DFT results

Calculations on a Ni_{Al} center in ordered Ga₀.₈₇₅Al₀.₁₂₅As (F-43m) (alloy with an ordered atomic arrangement) with r²SCAN with HSE06 band edges (remark: spin-orbit coupling matters here, and is left out; less sure for a partly filled d or f shell; this method missed its lab check) yield a transition level ε(0/-) measured from the VBM of 0.50 eV and a transition level ε(0/-) measured down from the CBM of 0.98 eV.
With HSE06, we obtain for a K_{Ga} center in luzonite Ga₀.₇₅Al₀.₂₅As (P-43m) (alloy with an ordered atomic arrangement) a transition level ε(+/0) measured from the VBM of 0.28 eV and a transition level ε(+/0) measured down from the CBM of 1.40 eV.
With DD-r²SCAN, we obtain for S on C's site next to a vacancy of Si in 4H-SiC (P63mc) (in its lowest form at each charge) (remark: the spin is unsure; its two charges lie on unlike sites or axes; not checked against measurements) a transition level ε(+/0) measured from the VBM of 1.57 eV, a pressure derivative of the (+1/0) level position above the valence-band maximum of -4 meV/GPa and a d(EC − ET)/dp, +1/0 level of 7 meV/GPa.
With HSE06, we obtain for a Si_{Mg} center in ordered Mg₀.₅Zn₀.₅Se (P-4m2) (alloy with an ordered atomic arrangement) (remark: the host's gap may be too narrow) a transition level ε(2+/0) measured from the VBM of 2.05 eV and a transition level ε(2+/0) measured down from the CBM of 0.89 eV.
Calculations on interstitial Mo in α-Al2O3 (R-3c) (net spin 2 μB at charge +4 and 3 μB at charge +3) with HSE06 (remark: the same atoms are lower as another defect; an unsure charge correction) yield a transition level ε(4+/3+) measured from the VBM of 1.45 eV and a transition level ε(4+/3+) measured down from the CBM of 6.66 eV.
Calculations on the Pt_{Si}–Fᵢ pair in Si (net spin moment: 0 μB for charge +1, 1 μB for charge 0, metastable defect configuration for charge +1) with HISS (remark: this method missed its lab check) yield a transition level ε(+/0) measured from the VBM of 0.71 eV and a transition level ε(+/0) measured down from the CBM of 0.71 eV.
Calculations on an Ag_{C} center in Si₂CN₄ (Aea2) with r²SCAN with HSE06 band edges + a polaron self-interaction correction (remark: less sure for a partly filled d or f shell; an unsure finite-size correction; the host's gap may be too narrow) yield a transition level ε(2-/3-) measured from the VBM of 3.95 eV and a transition level ε(2-/3-) measured down from the CBM of 1.83 eV.
Calculations on a Mo_{Zr} center in orthorhombic perovskite PbZrO₃ (Pbam) with HSE06 (remark: less sure for a partly filled d or f shell; the host's gap is unsure) yield a transition level ε(2+/+) measured from the VBM of 2.02 eV and a transition level ε(2+/+) measured down from the CBM of 1.90 eV.
With r²SCAN+rVV10 on r²SCAN geometries, we obtain for an extra Rh atom in amorphous Si2N2O (mean over cells' lowest sites) (remark: not checked against measurements; a learned potential made the glass; the guest binds to a flaw of the glass in some cells; inside a band) a transition level ε(3+/2+) measured from the VBM of -1.17 eV.
With r²SCAN+rVV10 with HSE06 band edges, we obtain for a Rh_{Al} center in ordered Ga₀.₅Al₀.₅Sb (P-4m2) (alloy with an ordered atomic arrangement) (remark: spin-orbit coupling matters here, and is left out; less sure for a partly filled d or f shell; a charge may not be stable) a transition level ε(-/2-) measured from the VBM of 1.08 eV and a transition level ε(-/2-) measured down from the CBM of 0.01 eV.
With HSE06, we obtain for a Cᵢ center in ordered Hf₀.₅Zr₀.₅O₂ (P-1) (alloy with an ordered atomic arrangement) (remark: a lower state may be missing; the host's gap may be too narrow; this method missed its lab check) a transition level ε(0/2-) measured from the VBM of 3.66 eV and a transition level ε(0/2-) measured down from the CBM of 1.79 eV.
With DD-RSH-CAM + a hydrogenic model with r²SCAN's band mass, we obtain for Be on Ga's site in Ga3AlP4 (P-43m) (an ordered alloy) (remark: this method missed its lab check) a transition level ε(0/-) measured from the VBM of 0.08 eV and a transition level ε(0/-) measured down from the CBM of 2.30 eV.
Calculations on vanadium at the Mo position in alpha-MoTe₂ with DD-RSH-CAM (remark: less sure for a partly filled d or f shell; this method missed its lab check) yield a transition level ε(0/-) measured from the VBM of 0.30 eV and a transition level ε(0/-) measured down from the CBM of 0.84 eV.
Calculations on an extra Rh atom in amorphous HfAl2O5 (mean over cells' lowest sites) with DD-PBE0 on r²SCAN geometries (remark: not checked against measurements; a learned potential made the glass) yield a transition level ε(3+/2+) measured from the VBM of 2.44 eV, a transition level ε(2+/+) measured from the VBM of 3.11 eV, a transition level ε(+/0) measured from the VBM of 4.48 eV and a transition level ε(0/-) measured from the VBM of 4.84 eV.
With HSE06, we obtain for a Ruᵢ center in CdTe (remark: a lower state may be missing; spin-orbit coupling matters here, and is left out; less sure for a partly filled d or f shell; this method missed its lab check) a transition level ε(+/0) measured from the VBM of 1.22 eV and a transition level ε(+/0) measured down from the CBM of 0.36 eV.
Calculations on nickel substituting for molybdenum next to one hydrogen adatom in free-standing monolayer 2H-MoS₂ with HSE06 (remark: such values missed their lab check) yield a transition level ε(-/2-) measured from the VBM of 2.56 eV, a transition level ε(-/2-) measured down from the CBM of -0.34 eV and a charge-state transition energy E(-1/-2) on the absolute vacuum scale of -3.82 eV.
Calculations on Rh on In's site in zinc-blende InP (F-43m) (in its lowest form at each charge) with HSE06 (remark: the spin is unsure) yield a transition level ε(0/-) measured from the VBM of 0.79 eV, a pressure derivative of the (0/-1) level position above the valence-band maximum of 15 meV/GPa and a d(EC − ET)/dp, 0/-1 level of 74 meV/GPa. Experiment gives InP (F-43m) a defect level above the valence band of 0.73 eV (for Rh, single acceptor, substitutional on cation site, hole trap, approximate, deep level transient spectroscopy).
Calculations on Ca on Ga's site next to interstitial Li in wurtzite GaN (P63mc) (in its lowest form at each charge) with r2SCAN (remark: one charge would lose its carrier to a band; not checked against measurements) yield a transition level ε(+/0) measured from the VBM of -0.04 eV, a pressure derivative of the (+1/0) level position above the valence-band maximum of 7 meV/GPa and a d(EC − ET)/dp, +1/0 level of 29 meV/GPa.
With r²SCAN with HSE06 band edges, we obtain for an Ir_{Al} center in ordered Ga₀.₂₅Al₀.₇₅P (P-43m) (alloy with an ordered atomic arrangement) (remark: spin-orbit coupling matters here, and is left out; less sure for a partly filled d or f shell; a charge may not be stable) a transition level ε(-/2-) measured from the VBM of 2.29 eV and a transition level ε(-/2-) measured down from the CBM of 0.02 eV.
With r²SCAN+rVV10 on r²SCAN geometries, we obtain for an added Ti atom in a-SiCN:H (H content 39 at.%) (averaged over the lowest-energy site in each cell) (remark: not checked against measurements; the glass is a bond-switching model; inside a band) a transition level ε(3+/2+) measured from the VBM of -0.47 eV.
Calculations on Y on Sn's site in rutile SnO2 (P42/mnm) (net spin 2 μB at charge +1 and 1 μB at charge 0) with HSE06 yield a transition level ε(+/0) measured from the VBM of 0.31 eV and a transition level ε(+/0) measured down from the CBM of 2.55 eV.
With HSE06, we obtain for Ge on Si's site next to Mg on Si's site in alpha-quartz SiO2 (P3221) (in its lowest form at each charge) (remark: not checked against measurements) a transition level ε(-/2-) measured from the VBM of 3.00 eV, a pressure derivative of the (-1/-2) level position above the valence-band maximum of 9 meV/GPa and a d(EC − ET)/dp, -1/-2 level of 96 meV/GPa.
With r²SCAN+rVV10 on r²SCAN geometries, we obtain for interstitial Ag in amorphous In₂O₃ (averaged over the lowest-energy site in each cell) (remark: not checked against measurements; a learned potential made the glass) a transition level ε(2+/+) measured from the VBM of 0.44 eV.
Calculations on the Ga_{As}–Liᵢ pair in GaAs (ground-state configuration in each charge state) with HSE06 yield a transition level ε(0/-) measured from the VBM of 0.41 eV, a pressure derivative of the (0/-1) level position above the valence-band maximum of -1 meV/GPa and a d(EC − ET)/dp, 0/-1 level of 118 meV/GPa.
Calculations on a Rh_{Ti} center in rhombohedral BaTiO₃ with HSE06 (remark: less sure for a partly filled d or f shell; the host's gap is unsure) yield a transition level ε(+/0) measured from the VBM of 1.18 eV, a transition level ε(+/0) measured down from the CBM of 2.98 eV, a transition level ε(0/-) measured from the VBM of 1.44 eV, a transition level ε(0/-) measured down from the CBM of 2.72 eV, a transition level ε(-/2-) measured from the VBM of 3.25 eV and a transition level ε(-/2-) measured down from the CBM of 0.91 eV.
Calculations on a Mn_{Ti} center in anatase TiO₂ (spin state with total moment 2 μB for defect charge +1 and 3 μB for defect charge 0) with HISS (remark: the same atoms are lower as another defect; the spin is unsure; may be a broken-symmetry spin state; the host itself traps this carrier about as well; this method missed its lab check) yield a transition level ε(+/0) measured from the VBM of 1.27 eV and a transition level ε(+/0) measured down from the CBM of 3.20 eV.
Calculations on Cr on Al's site in Al2SbAs (P-4m2) (an ordered alloy) with r²SCAN+rVV10 with HSE06 band edges (remark: spin-orbit coupling matters here, and is left out; less sure for a partly filled d or f shell; this method missed its lab check) yield a transition level ε(+/0) measured from the VBM of 0.17 eV, a transition level ε(+/0) measured down from the CBM of 1.16 eV, a transition level ε(0/-) measured from the VBM of 1.00 eV and a transition level ε(0/-) measured down from the CBM of 0.33 eV.
With HSE06, we obtain for the Ti_{Si}–v_{N} pair in β-Si₃N₄ (P6₃/m) (at the N site with 3 Si neighbors (average distance 1.73 Å), spin moment 1 μB in the 0 charge state and 0 μB in the -1 charge state) a transition level ε(0/-) measured from the VBM of 2.82 eV and a transition level ε(0/-) measured down from the CBM of 2.94 eV.
Calculations on Y on Ca's site next to a vacancy of F in CaF2 (Fm-3m) (in its lowest form at each charge) with DD-r²SCAN (remark: not checked against measurements) yield a transition level ε(0/-) measured from the VBM of 11.63 eV, a pressure derivative of the (0/-1) level position above the valence-band maximum of 38 meV/GPa and a d(EC − ET)/dp, 0/-1 level of 33 meV/GPa.
With r2SCAN, we obtain for the As_{Ge}–P_{Ge} pair in Ge (spin state with total moment 0 μB for defect charge +2 and 1 μB for defect charge +1) (remark: the pair isn't bound at some charges; this method missed its lab check) a transition level ε(2+/+) measured from the VBM of 0.01 eV and a transition level ε(2+/+) measured down from the CBM of 0.44 eV.
Calculations on S on O's site next to interstitial H in monoclinic HfO2 (P21/c) (on the O site with 3 Hf neighbours at a mean 2.08 Å, net spin 0 μB at charge +3 and 1 μB at charge +2) with DD-r²SCAN (remark: it has rearranged away from the named sites; one charge is never the lowest (negative U)) yield a transition level ε(3+/2+) measured from the VBM of 2.68 eV and a transition level ε(3+/2+) measured down from the CBM of 3.90 eV.
Calculations on a Bi_{P} center in ordered In₀.₅Al₀.₅P (P-4m2) with DD-RSH-CAM (remark: not converged with the cell's size; spin-orbit coupling matters here, and is left out) yield a transition level ε(+/0) measured from the VBM of 0.31 eV and a transition level ε(+/0) measured down from the CBM of 2.06 eV.